Crystal; Space group; Case; Theory; Remark; Result
dissociation of adsorbed Hf(CH3O)(CH3) to adsorbed Hf(CH3O) and CH3 on Si-terminated HfSi(210) (lattice constants b < c < a); -; -; rev-vdW-DF2; this method missed its lab check; reaction barrier measured from the adsorbed reactant 1.48 eV
amorphous In-Zn-O with In:Zn = 2:1; -; "In atom (neighbours O at 2.14, 2.14, 2.21, 2.23, 2.26 and 2.29 Å; nearest metal Zn at 3.02 Å; 4.92 Å from the defect) at an O vacancy with one H 3.3 Å away (charge 0; as H on metal; the missing O was bonded to 1 In and 2 Zn; the metals nearest to the vacant site are In at 2.0 Å, In at 2.0 Å, In at 2.6 Å, In at 2.7 Å and In at 3.8 Å)"; LAK on r2SCAN geometries; "not checked against measurements; a learned potential made the glass; it may ionize in a larger cell; the isotropic part lacks core polarization; this form is never the stable one in HSE06"; "a_iso(¹¹⁵In) 78.0 MHz; weakest principal hyperfine coupling to the indium-115 nucleus 75.0 MHz; principal value of A(¹¹⁵In) with the second-largest magnitude 75.0 MHz; ¹¹⁵In A-tensor principal value (largest by absolute value) 85.0 MHz"
Al4Sb3As; P-43m; Au on Al's site, an ordered alloy; r2SCAN+rVV10; -; "nearest-neighbour distance d_NN of Au (neighbour: As), charge +1 2.49 Å; off-center displacement of Au (charge state +1) 0.22 Å; nearest-neighbour distance d_NN of Au (neighbour: As), charge -2 2.51 Å; off-center displacement of Au (charge state -2) 0.11 Å"
hydroxylated α-Al2O3(0001), with 5.1 terminal OH and 5.1 bridging OH per nm²; -; etch step *Al + *OH + HCl(g) + H2O(g) → *Al-Cl + H2O(g) + H2O(g) (HCl turning OH into H2O, with H2O as the proton's relay), 1.37 nm² cell; HSE06-D3(BJ)//r2SCAN+rVV10; the saddle covers only a later part of the step; calculated HOMO–LUMO gap of the thin slab at the transition state, including surface states 6.11 eV
In-Ga-Zn oxide (amorphous, 4:1:1 metal atomic ratio); -; Ga atom (bonded to 5 O at 1.86 to 2.09 Å), defect-free quenched configuration #7; r2SCAN with semicore states; "such values missed their lab check; a learned potential made the glass; the sign means little, as η is near 1"; ⁷¹Ga quadrupole coupling constant (C_Q) 27.6 MHz
first transition structure in the reaction where H3PO4 cleaves the Si–N bond of Si(NH2)2(OH)–NHSiH3 (a molecular model of silicon nitride) in water; -; "4 further explicit waters, etchant at 1 mol/L, associative path; at this point: Si-O forms"; B3LYP-D4/C-PCM; the vibrations don't confirm a saddle; "Si–N_LG distance (LG: leaving group) 1.699 Å; modulus of the imaginary frequency ω_i 19 1/cm; bond-forming Si–O distance 2.779 Å; angle θ between the incipient bond and the bond to the leaving group (LG) 79 degrees"
the reaction AlH2(Cp)* → AlH2* + (Cp)* on Al-terminated D023-ZrAl3(110); -; -; harmonic transition-state theory on optB88-vdW//rev-vdW-DF2; the same calculation in rev-vdW-DF2 missed its lab check on barriers; "log10(k_f/s⁻¹) at 200 °C 6.9; log10(k_f/s⁻¹) at 300 °C 7.9; log10(k_f/s⁻¹) at 400 °C 8.7; log₁₀(k_−1/s⁻¹), reverse step, per site with θ = 1 for each reacting adsorbate, T = 300 °C 10.5; log10 of the reaction probability per incident gas molecule at 300 °C 0.0"
Ru(C2H5)Cp(CO)2* → Ru(C2H4)Cp(CO)2* + H* on Ru(10-15) precovered with 8.9 NH per nm²; -; lateral cell area: 1.69 nm²; harmonic transition-state theory on RPBE//rev-vdW-DF2; "may be too fast, as any rise to the separated fragments isn't counted; the reactant is unbound in this method, so this means little"; "log10(k_f/s⁻¹) at 200 °C 3.7; log10(k_f/s⁻¹) at 300 °C 5.2; log10(k_f/s⁻¹) at 400 °C 6.3"
rhombohedral perovskite LaAlO3; -; Ti incorporated on the Al sublattice; r2SCAN with HSE06 band edges; "less sure for a partly filled d or f shell; r2SCAN misplaces the host's 4f levels; a charge may not be stable; the host's gap may be too narrow; this method missed its lab check"; "(1-/0) CTL above the VBM 5.24 eV; (1-/0) CTL below the CBM 0.08 eV"
α-cristobalite SiO2(101) slab bearing 4.9 single silanols (≡Si-OH) per square nanometer of surface; -; "band of the bend of OH bonded to Si (the higher in wavenumber of 2 such; one mode per cell) at the reacting site after the step O-SiH2I* + H2O → O-SiH2(OH)* + HI (earlier: SiH2I2 binds at O-H and loses I as HI), A_cell = 1.6 nm²"; PBEsol; "not checked against measurements; the product may have lower forms; rough, from few k-points"; integrated IR absorption intensity per cell, summed over both in-plane polarisations 150 km/mol
amorphous In-Zn oxide (In:Zn = 1:1); -; "Zn atom (bonded to 4 O; 3.26 Å from the defect) at an O vacancy holding two H (charge 0; as two H on metals; the missing O was bonded to 3 In; nearest metals In at 1.9 Å, In at 2.3 Å, In at 2.4 Å, Zn at 3.2 Å and Zn at 3.3 Å)"; LAK on r2SCAN geometries; "such values missed their lab check; a learned potential made the glass; includes a lasting rearrangement of the glass"; ⁶⁷Zn quadrupole coupling constant (C_Q) 21.7 MHz
amorphous Ga-Zn oxide (Ga:Zn = 1:2); -; "O atom (bonded to 1 Ga and 3 Zn; 3.94 Å from the defect) at interstitial H (charge +1; as a hydroxyl; nearest metals Zn at 2.5 Å, Ga at 2.5 Å, Zn at 2.6 Å, Zn at 2.9 Å and Zn at 3.1 Å)"; r²SCAN; "such values missed their lab check; a learned potential made the glass"; "nuclear quadrupole coupling constant C_Q of ¹⁷O 2.46 MHz; quadrupole asymmetry parameter η 0.78"